## c-[C(CHCH₃)CCHCHCH]* + O* → c-[C(CHCH₂)CCHCHCH]* + OH* on Ru(101̄5)
optB88-vdW//rev-vdW-DF2 results
remark: not checked against measurements
reaction energy (each species adsorbed separately): -0.17 eV

## Bi₂Pd₃S₂ in I2₁3, r2SCAN structure
hybrid DFT (HSE06) results
mean Fermi velocity: 7.89 ×10⁵ m/s

## single Mg atom on freestanding monolayer h-BN with a divacancy
RPBE on r²SCAN+rVV10 geometries results
remark: not checked against measurements; leaving the opening costs more
barrier to pass through the sheet from where it lands: 0.29 eV

## boron-doped wurtzite GaN (4.17% of cation sites), (0001) film at -3% biaxial strain, one quasi-random Ga46B2N48 cell
r²SCAN+rVV10 results
effective coordination number of Ga: 4.0
mean bond length of Ga: 1.912 Å
effective coordination number of B: 4.0
mean bond length of B: 1.626 Å
effective coordination number of N: 3.8
mean bond length of N: 1.887 Å

## dissociation of gaseous P(NH₂)₂ into P(NH₂) and NH₂
B2GP-PLYP-D3(BJ)//ωB97X-D3(BJ) results
remark: not checked against measurements; a ground state's spin is unsure
bond dissociation energy at 0 K: 3.25 eV

## an isolated pair of neutral Co and Mo atoms, lowest electronic state found, spin-unrestricted
scalar-relativistic ωB97M-V results
remark: unlike r2SCAN's
net number of unpaired spins (0.6 Å apart): 3
net number of unpaired spins (1.5 Å apart): 1

## reaction Ti(CH3CH(CH3)O)2* + H* → Ti(CH3CH(CH3)O)* + CH3CH(CH3)OH* on Al-terminated γ-TiAl(110)
harmonic transition-state theory on r²SCAN+rVV10//rev-vdW-DF2 results
remark: the same calculation in rev-vdW-DF2 missed its lab check on barriers; the energy of spin polarization is rev-vdW-DF2's; the saddle is only one stage's, and another may be higher; DFT didn't follow the whole path; the slab's lower magnetic state isn't used
log10 of the forward rate constant in s⁻¹ (200 °C, per site at unit coverages): -15.1
log10 of the forward rate constant in s⁻¹ (300 °C, per site at unit coverages): -10.1
log10 of the forward rate constant in s⁻¹ (400 °C, per site at unit coverages): -6.5
log10 of the backward rate constant in s⁻¹ (300 °C, per site at unit coverages): 9.0

## diamond cubic elemental silicon, (V_{Si} + C_{Si}) complex, net spin 1 μB at charge +1 and 0 μB at charge 0
HISS results
remark: the spin is unsure; may be a broken-symmetry spin state; such values missed their lab check
emission width at 0 K (hole capture at charge 0): 0.08 eV

## amorphous In-Zn mixed oxide with a molar In-to-Zn ratio of 1:1, Zn atom (bonded to 4 O; 3.58 Å from the defect) at interstitial H (charge -1; as a hydroxyl; nearest metals Zn at 2.5 Å, Zn at 2.5 Å, Zn at 2.6 Å, In at 2.6 Å and In at 2.6 Å)
DFT (r2SCAN) results
remark: not checked against measurements; a learned potential made the glass; metals trap two of the electrons, and in HSE06 such forms are almost never as stable as charge +1; without the cell's charged background, about 0.2 eV higher per unit of positive charge; with the core hole its sign may differ
initial-state Zn 1s binding-energy shift (relative to its element's mean in the defect-free film): -0.06 eV
initial-state Zn 1s binding-energy shift (relative to the same atom without the defect): 0.04 eV

## Co(CH₃CH(CH₂)NC(CH₃)NCH(CH₃)CH₃) on the Co/Si-terminated CoSi(100) surface
optB88-vdW//rev-vdW-DF2 results
remark: the same calculation in rev-vdW-DF2 missed its lab check
formation energy (against Co(s), CH4(g), NH3(g) and H2(g)): 5.52 eV

## bare beta-Si₃N₄(0001), etch step *NH2 + *NH → *N + NH3(g) (NH3 forming from NH2 and a neighbouring NH; once the site has reacted with 3 HF), 1.50 nm² cell
transition-state theory on RPBE//r²SCAN+rVV10 results
remark: not checked against measurements; the initial surface may have a lower form; the products lie above the transition state; the surface is metastable, as it has a lower form
log10 of the rate constant of crossing the barrier in s⁻¹ (25 °C): -0.5
log10 of the rate constant of crossing the barrier in s⁻¹ (250 °C): 5.4
log10 of the rate constant of crossing the barrier in s⁻¹ (600 °C): 8.7

## gaseous WF4(NHMe), name: tetrafluoro(methylamido)tungsten
ωB97M-V//ωB97X-D3(BJ) results
remark: not checked against measurements
adiabatic electron affinity: 1.51 eV

## gas-phase dissociative ionization e⁻ + AlCl2(NMe2) → AlCl(NMe2)⁺ + Cl + 2 e⁻
B2GP-PLYP-D3(BJ)//ωB97X-D3(BJ) results
remark: not checked against measurements
thermochemical threshold energy at 0 K: 12.11 eV

## zinc-blende boron monoarsenide, Nᵢ, charge +1, no free-carrier scattering
r²SCAN + T-matrix and Boltzmann transport results
remark: this method missed its lab check on dopants that give free carriers; rough, as an atom is too loosely held to be harmonic
threshold defect concentration (lowering the lattice thermal conductivity at 300 K by 10%): 5.1e+17 cm⁻³
threshold defect concentration (lowering the lattice thermal conductivity at 300 K by 50%): 5.3e+18 cm⁻³

## reaction of MoO₂I₂ with N₂H₄ to form MoO₂(NH₂NH)I and HI in the gas phase
transition-state theory with Eckart tunneling on PBE0-D3(BJ)//ωB97X-D3(BJ) results
remark: the same calculation in ωB97M-V missed its lab check on rates
log10 of the rate constant in cm³ molecule⁻¹ s⁻¹ (100 °C, high-pressure limit): -14.3
log10 of the rate constant in cm³ molecule⁻¹ s⁻¹ (200 °C, high-pressure limit): -14.5
log10 of the rate constant in cm³ molecule⁻¹ s⁻¹ (300 °C, high-pressure limit): -14.6
log10 of the rate constant in cm³ molecule⁻¹ s⁻¹ (400 °C, high-pressure limit): -14.7

## wurtzite beryllium monoxide, V_{O}, charge 0, atom: O with 4 Be at 1.64 to 1.66 Å, 2.7 Å from the defect
DFT (r2SCAN) results
remark: leaves out electrons in basins with no nucleus
Bader charge of O (ground state): -1.74 e
change in the Bader charge of O (from the perfect crystal): -0.02 e

## cubic rhenium(VI) oxide, r2SCAN structure
LAK + Boltzmann transport with a constant mean free path results
remark: the same calculation in r2SCAN missed its lab check
ordinary weak-field Hall coefficient at 295 K (negative if electron-like): -2.46 ×10⁻¹⁰ m³/C

## (Li, V)-codoped w-AlN with Li on 4.17% and V on 4.17% of cation sites, stress-free, one quasi-random Al44Li2V2N48 cell
r²SCAN+rVV10 results
remark: this method missed its lab check
optical permittivity perpendicular to c: 4.56
optical permittivity along c: 4.83

## an antiparallel bilayer of MoSe2 on WSe2 in AbA AcA stacking, sites lettered from the bottom, anions in capitals, strained to a common lattice
optB86b-vdW results
remark: not checked against measurements
electrostatic potential step (vacuum above minus below): -19.7 mV

## interstitial O in non-crystalline In₂O₃, at a site where it rests at charge 0 as a peroxide ion, with O bonded to In at 2.22 Å, In at 2.28 Å, In at 2.34 Å, and O bonded to In at 2.15 Å, In at 2.51 Å
HSE06 (relaxed in HSE06) results
remark: a learned potential made the glass; not checked against measurements, and a related check on crystals missed; one site in one model
transition level below conduction band (0/-1): 0.21 eV
transition level below conduction band (-1/-2): 0.70 eV
transition level above valence band (0/-2): 1.61 eV
transition level above valence band (0/-1): 1.85 eV
transition level above valence band (-1/-2): 1.36 eV

## amorphous InGaZnO4 of low density (4.75 g/cm³), O atom (bonded to 2 In and 1 Ga at 1.80 to 2.13 Å), defect-free, quenched sample 1
r²SCAN with semicore states results
remark: such values missed their lab check; a learned potential made the glass
quadrupole coupling C_Q of ¹⁷O: 4.12 MHz

## α-cristobalite SiO₂ (101) with silanol number αOH = 4.9 nm⁻² (single silanols), O atom (in C6H20HfLaN3O2; bonded to Hf and La) of the adsorbed product of the step La-O-H* + Hf(NMe2)4 → La-O-Hf(NMe2)3* + HNMe2 (earlier: LaCp3 binds at O-H and loses Cp as CpH, then H2O replaces the grafted group's Cp with OH, releasing CpH (twice)), coverage 0.61 per nm²
r²SCAN ΔSCF on r²SCAN+rVV10 geometries results
remark: its lab check passed, but had no case like this; the product may have lower forms
core-level O 1s binding energy (from the vacuum level of the adsorbate-free surface, calibrated to one measured line): 534.85 eV
core-level O 1s binding-energy shift (relative to the substrate's own line): -3.12 eV
initial-state part of the O 1s shift (relative to the substrate's own line): -1.68 eV
final-state (screening) part of the O 1s shift (relative to the substrate's own line): -1.44 eV

## an isolated pair of neutral Mn and In atoms, lowest electronic state found, head-on collision, by centre-of-mass energy
scalar-relativistic LDA results
remark: not checked against measurements
distance of closest approach (at 1000 eV): 0.608 Å
distance of closest approach (at 3000 eV): 0.4311 Å

## C11b-MoSi₂(110)/B (7.1 nm⁻²)/C11b-MoSi₂(110) stack, listed from the bottom up, close-packed rows parallel
RPBE results
remark: the same calculation in r2SCAN missed its lab check; an idealized interface; a lower structure may exist
work of separation (at the weakest cut): 2.97 J/m²

## gamma-InSe in R3m, interstitial Ta
DD-RSH-CAM results
remark: a lower state may be missing; spin-orbit coupling matters here, and is left out; less sure for a partly filled d or f shell; a charge may not be stable; this method missed its lab check
transition level above valence band (+3/+2): 0.29 eV
transition level below conduction band (+3/+2): 1.16 eV

## bare TiN(100), surface Ti atom (bonded to 5 N, and to F of the adsorbate; 0.1 Å above the adsorbate-free surface's top heavy atom) beside reacted hexafluorobutadiene (split into C4F5 (on Ti) and F (on Ti)), coverage 0.86 per nm²
r²SCAN ΔSCF on r²SCAN+rVV10 geometries results
remark: its lab check passed, but had no case like this; other products may be lower
core-level Ti 2p3/2 binding-energy shift (relative to the substrate's own line): 0.92 eV
initial-state part of the Ti 2p3/2 shift (relative to the substrate's own line): 0.86 eV
final-state (screening) part of the Ti 2p3/2 shift (relative to the substrate's own line): 0.06 eV

## carbon-depositing step CNH₂* → NH₂* + C* on the (110) face of molybdenum
harmonic transition-state theory on optB88-vdW//rev-vdW-DF2 results
remark: the same calculation in rev-vdW-DF2 missed its lab check on barriers
log10 of the forward rate constant in s⁻¹ (200 °C): 3.2
log10 of the forward rate constant in s⁻¹ (300 °C): 5.0
log10 of the forward rate constant in s⁻¹ (400 °C): 6.3
log10 of the backward rate constant in s⁻¹ (300 °C, per site at unit coverages): -2.6

## fluorinated monoclinic HfO2(-111), with 18.3 F per nm², reaction Hf(Me2amd)2* + F* + H(Me2amd)(g) → Hf(Me2amd)3* + HF(g) (Me2amd = N,N'-dimethylacetamidinate) at a top Hf atom (originally bonded to already come out onto the surface, 6.3 Å from its site, and has 6 F), in a rebuilt form of the surface, 1.31 nm² cell
r²SCAN+rVV10 results
remark: not checked against measurements; includes a rearrangement of the surface; the surface has many rebuilt forms, and lower ones may exist; the surface is metastable, as it has a lower form
reaction energy of the ligand's uptake: 0.49 eV

## m-zirconium(IV) oxide, Ti_{Zr}
G₀W₀@r²SCAN + r²SCAN relaxation energies results
remark: less sure for a partly filled d or f shell; the host's gap may be too narrow; not converged with the cell's size; not checked against measurements
transition level above valence band (0/-1): 3.96 eV

## BiK₂Sn in Pbcm, r2SCAN structure, axes c < a < b
r²SCAN+SOC results
remark: without dispersion, so weakly bound layers or chains may lie too far apart
ballistic conductance per area (across the (001) plane): 0.133 ×10¹⁵ S/m²
ballistic conductance per area (across the (100) plane): 0.0176 ×10¹⁵ S/m²
ballistic conductance per area (across the (010) plane): 0.0153 ×10¹⁵ S/m²
ballistic conductance per area (across the (110) plane): 0.0185 ×10¹⁵ S/m²
ballistic conductance per area (across the (101) plane): 0.0983 ×10¹⁵ S/m²
ballistic conductance per area (across the (011) plane): 0.121 ×10¹⁵ S/m²

## w-Al₀.₆₇Sc₀.₃₃N:(Hf,C) with Hf substituting 4.17% of cations and C substituting 4.17% of anions, stress-free, one quasi-random Al30Sc16Hf2C2N46 cell
r²SCAN+rVV10 results
longitudinal sound speed along c at open circuit: 8.20 km/s

## non-crystalline In–Ga–Zn oxide with [In]:[Ga]:[Zn] = 5:1:6, In atom (bonded to 5 O; 3.84 Å from the defect) at an O vacancy (charge +2; the missing O was bonded to 1 In and 3 Zn; nearest metals Zn at 1.8 Å, Zn at 2.4 Å, Zn at 2.5 Å, Zn at 2.9 Å and In at 3.2 Å)
HSE06 on r²SCAN geometries results
remark: such values missed their lab check, which had only other elements; a learned potential made the glass
quadrupole coupling C_Q of ¹¹⁵In: 277 MHz